When the reaction C6H15OSi* + H* → C6H16OSi at a full inhibitor layer of butyl(dimethylamino)dimethylsilane (bound by SiMe2(nBu)(NMe2) + H* → SiC6H15* + C2H7N; 2.1 per nm²) on non-crystalline SiO2 with 4.1 surface OH groups per square nanometer (slab cell with a surface area of 1.45 nm²) is calculated with optB88-vdW//r2SCAN+rVV10 (remark: r2SCAN+rVV10 missed its lab check on layers' densities and losses; a higher saddle may lie on the way; an unconfirmed saddle; one patch of a glass that a learned potential made; the saddle covers only part of the step; the slab has a lower form), the activation barrier is 1.91 eV.
When the etch step (*C)SiH3 + H(g) → *C• + SiH4(g) (H• breaking the last Si-C back bond, from the Si side; once the site has reacted with 2 H2) on 4H-SiC(0001), with one H on each top Si atom (0.98 nm² cell) is calculated with HSE06-D3(BJ)//r2SCAN+rVV10 (remark: this method missed its lab check on barriers; a lower path may exist; on the hexagonally stacked one of this polytype's two terraces; other bonds change too; semilocal DFT tends to lower or remove radicals' barriers), the activation barrier (from the adsorbed state) is 0.24 eV, the transition-state energy (relative to the separated reactants) is 0.22 eV and the overall barrier (largest rise from any state to a later one, desorption included) is 0.35 eV.
We ran rev-vdW-DF2//r2SCAN+rVV10 on the reaction GeH4(g) + H* → GeH3* + H2(g) (exchange with a surface group; the molecule's Ge atom gives one of its own H atoms to the leaving group, and takes the surface's) at a surface Si atom on H/Si(001)-(2×1) (lateral cell area of 2.36 nm²) (remark: not checked against measurements) and found that its activation barrier (from the adsorbed state) is 1.94 eV, its transition-state energy (relative to the separated reactants) is 1.74 eV, its reverse barrier (from the adsorbed products) is 2.12 eV and its overall barrier (largest rise from any state to a later one, desorption included) is 1.94 eV.
We ran HSE06-D3(BJ)//r2SCAN+rVV10 with a ωB97M-V cluster correction on the reaction BH3(g) + Cl* → BH2* + HCl(g) (exchange with a surface group; the two bonds swap partners) at a surface Ge atom next to Si on Cl-passivated Si(001)-2×1 (lateral cell size 2.36 nm²) (remark: not checked against measurements) and found that its activation barrier (from the adsorbed state) is 2.01 eV, its transition-state energy (relative to the separated reactants) is 1.75 eV, its reverse barrier (from the adsorbed products) is 1.70 eV and its overall barrier (largest rise from any state to a later one, desorption included) is 2.01 eV.